Calculated properties

| Crystal | Space group | System | Theory | Remark | Result |
|---|---|---|---|---|---|
| Li2ZnGeO4 | Pmn21 | - | rigid-ion Morse (force field) | - | polycrystalline shear modulus in the Voigt-Reuss-Hill approximation 38.47 GPa; Hill-averaged Young's modulus 103.6 GPa; ν_VRH 0.347; isotropic aggregate VP 6.311 km/s; transverse wave speed cT in a polycrystalline solid 3.058 km/s; Debye temperature derived from elastic moduli 461.5 K |
| rhombohedral MgTi3Co4 | No. 166 | ruthenium incorporated on the cobalt sublattice (Ru_Co) (next to 6 Co, 1 Mg and 7 Ti), on 1 of 16 sublattice sites | r2SCAN | doubtful | D(E) averaged from about 0.4 eV below to about 0.4 eV above EF 0.397 states/eV per atom; spin polarisation near the Fermi level 59.94 %; net spin magnetic moment per cell 7.173 μ_B; largest single-site spin moment (m_max) 1.179 μ_B |
| trigonal TiNb2Ru3 | No. 164 | (11-20) face, film 4.4 angstroms in thickness | r2SCAN | - | specific surface energy 2.13 J/m2 |
| LaYRuCu | F-43m | (110) surface, 9.8 Å film | HSEsol+SOC | doubtful: it includes the strain energy of another functional's geometry | specific surface energy 1.05 J/m2 |